DFT results

We ran r²SCAN+rVV10 on the reaction O-H* + O-SiH(NMe2)2* → (O)2SiH(NMe2)* + HNMe2 (later ligand exchange; following O-H* + SiH(NMe2)3 → O-SiH(NMe2)2* + HNMe2; the grafted Si is bonded to one O of the surface) on Si(100)-2×1 slab with one OH on every dimer atom on one side of the row and one H on every dimer atom on the other (cell area 1.18 nm²) and found that its ΔZPE‡ is 0.03 eV. We ran r²SCAN+rVV10 on the etch step Br2(g) → Br (on a further Ge) + Br (on the site's own Ge), with the surface's Ge-Ge and Ge-Ge (the named bond) parted (the first reaction of Br2 near the Ge-Ge back bond of (*Ge)2GeBr2; once the site has reacted with 1 HBr) on Ge(111) whose top-layer Ge atoms each carry one H (1.25 nm² supercell) and found that its difference in zero-point energy between the transition state and the adsorbed state (TS minus adsorbed) is -0.02 eV, its zero-point vibrational energy correction to the TS energy, with separated reactants as the zero of energy is -0.01 eV, its zero-point energy correction to the pre-reaction adsorption energy is 0.01 eV and its zero-point energy correction to the reaction energy, from separated reactants to product is 0.01 eV. We ran r²SCAN+rVV10 on the ligand transfer F* + HCOOH → HCOO* + HF, which hands HCOO to a top Sc atom (originally bonded to 5 F) on ScF3(100) at its fivefold site (1.62 nm² cell) and found that its difference in zero-point energy between the transition state and the adsorbed state (TS minus adsorbed) is -0.05 eV, its zero-point vibrational energy correction to the TS energy, with separated reactants as the zero of energy is 0.02 eV and its zero-point energy correction to the pre-reaction adsorption energy is 0.07 eV. We ran r²SCAN+rVV10 on the ligand transfer F* + Zn(C2H5)2 → C2H5* + ZnF(C2H5), which hands C2H5 to a top Zr atom (originally bonded to 6 F) on β-phase ZrF$_{4}$($\bar{1}$11) (1.80 nm² supercell) and found that its difference in zero-point energy between the transition state and the adsorbed state (TS minus adsorbed) is 0.02 eV, its zero-point vibrational energy correction to the TS energy, with separated reactants as the zero of energy is 0.02 eV and its zero-point energy correction to the pre-reaction adsorption energy is 0.01 eV. When the reaction H(g) + Cl* → HCl(g) (abstraction by a radical) at a surface Si atom on otherwise H-covered 3C-SiC(001)-2×1 (a neighbouring Si bears H, 1.52 nm² cell) is calculated with r²SCAN+rVV10, the ZPE shift of the forward reaction barrier, from the adsorbed state is 0.02 eV, the ZPE correction to the apparent activation barrier, measured from the separated reactants is 0.03 eV, the ΔZPE_ads before reaction is 0.02 eV and the ZPE contribution to the overall reaction energy, with reactants and products both at infinite separation is 0.13 eV. When the etch step *InCl2 + Cl2(g) → *InCl2-Cl + Cl (on 1 P), where Cl is shared with In (Cl2 splitting its Cl-Cl bond; once the site has reacted with 2 Cl2) on clean InP(110) slab (1.47 nm² supercell) is calculated with r²SCAN+rVV10 (remark: the reference surface relaxed to a lower form; the saddle covers only a later part of the step), the ZPE correction to the activation energy (from the start of the reaction path) is -0.01 eV and the zero-point vibrational energy correction to the TS energy, with separated reactants as the zero of energy is 0.02 eV. When the ligand transfer O* + POCl3 → O-POCl2* + Cl*, which hands Cl to a top Zn atom (originally bonded to 3 O) on clean wurtzite ZnO(10$\bar{1}$0) surface (1.34 nm² supercell) is calculated with r²SCAN+rVV10, the difference in zero-point energy between the transition state and the adsorbed state (TS minus adsorbed) is -0.01 eV, the zero-point vibrational energy correction to the TS energy, with separated reactants as the zero of energy is 0.01 eV, the zero-point energy correction to the pre-reaction adsorption energy is 0.02 eV and the zero-point energy correction to the reaction energy, from separated reactants to product is 0.04 eV. We ran r²SCAN+rVV10 on the reaction CCTBA → CO* + C11H10Co2O5* (dissociative adsorption) on bare Cu(111) facet (0.88 nm² supercell) and found that its ZPE shift of the forward reaction barrier, from the adsorbed state is -0.02 eV, its ZPE correction to the apparent activation barrier, measured from the separated reactants is -0.09 eV and its zero-point energy correction to the reaction energy from the separated reactants to the product is -0.07 eV. We ran r²SCAN+rVV10 on the reaction C(CH3)3* → H* + CH2C(CH3)2(g) (β-hydride elimination; the group's β H atom goes to the As atom that bore the alkyl) at the two atoms of one dimer (As-C(CH3)3 and bare As) on β2(2×4) GaAs (001) slab with an otherwise bare surface (top dimer, 2.55 nm² surface cell) (remark: other bonds change too; the saddle covers only part of the step; the surface rearranged as it relaxed) and found that its ΔZPE‡ is -0.23 eV. When the reaction SiH4 → SiH3* + H* (dissociative adsorption) on bare Au(111) (1.16 nm² cell) is calculated with r²SCAN+rVV10, the ZPE shift of the forward reaction barrier, from the adsorbed state is -0.07 eV, the ZPE correction to the apparent activation barrier, measured from the separated reactants is -0.06 eV, the ΔZPE_ads before reaction is 0.01 eV and the zero-point energy correction to the reaction energy from the separated reactants to the product is -0.06 eV. We ran r²SCAN+rVV10 on the etch step (*O)2SiF2 + ClF3(g) → (*O)SiF3 + *OClF2 (ClF3 breaking the Si-O back bond; once the site has reacted with 1 HF) on OH-functionalized amorphous SiO$_{2}$ at 4.1 OH/nm² (fourfold-coordinated Si, initially 1.57/1.58 Å from its F neighbors and 1.60/1.61 Å from its O neighbors, 1.61 Å bond dissociates, 1.45 nm² simulation cell) (remark: one patch of a glass that a learned potential made; one site of one small amorphous model; the surface is metastable, as it has a lower form) and found that its zero-point energy term ΔZPE in the reaction barrier from the adsorbed state is 0.00 eV, its change in zero-point energy from the separated reactants to the transition state is 0.02 eV, its ZPE correction to E$_{ads}$ (before reaction) is 0.02 eV and its ZPE correction to the reaction energy (separated reactants → product) is 0.01 eV. We ran r²SCAN+rVV10 on the reaction Al(CH3)2* → AlCH3* + CH3* (decomposition of an adsorbed fragment; the group's CH3 moves to a surface Al atom that is three or more bonds from its site, and its Al atom bonds to a surface N atom that is two bonds from its site) at two bonded surface atoms (Al-H and N-Al(CH3)2) on otherwise uncovered AlN(10$\bar{1}$0) (cell area 1.23 nm²) and found that its ΔZPE‡ is -0.03 eV and its zero-point correction to the reaction energy is -0.01 eV.